DFT results

We ran DFT-PBEsol on CrMoC₂ (P6̄m2) and found that its bulk modulus B0 is 365 GPa. When MoCoSi (F4̄3m) is calculated with DFT-PBEsol, the bulk modulus B0 is 223 GPa. When VGe2 (P6222) is calculated with PET-OMAD-S (machine-learned potential), the bulk modulus B0 is 143 GPa. We ran DFT-PBEsol on MnPtPd₂ (P4/mmm) and found that its bulk modulus B0 is 201 GPa. When CsScTe₂ (P6₃/mmc) (same cell size and shape as RbScTe₂) is calculated with DFT-r2SCAN, the bulk modulus B0 is 41 GPa. We ran PET-OMAD-S (machine-learned potential) on BaMgAg₂Al (C2) and found that its bulk modulus B0 is 45 GPa. When Hf4CuNi3Ge8 (I-42m) is calculated with PET-OMat-S (machine-learned potential), the bulk modulus B0 is 127 GPa. When Na₂CdGeSe₃Te (Cm) is calculated with MACE-MPA-0 (machine-learned potential), the bulk modulus B0 is 19 GPa. We ran MACE-MPA-0+D3(BJ) (machine-learned potential) on ordered In₀.₇₅Ga₀.₂₅Se₀.₇₅S₀.₂₅ (Cm) and found that its bulk modulus B0 is 28 GPa. When Nb₆MnMg (Pm3̄) (same cell size and shape as Nb₆MnAl) is calculated with DFT-PBEsol, the bulk modulus B0 is 189 GPa. We ran PET-OMat-S (machine-learned potential) on CrMn₂Co (Fm3̄m) and found that its bulk modulus B0 is 166 GPa. When Cr4Mg2CAs (P-3m1) is calculated with DFT-PBEsol, the bulk modulus B0 is 133 GPa.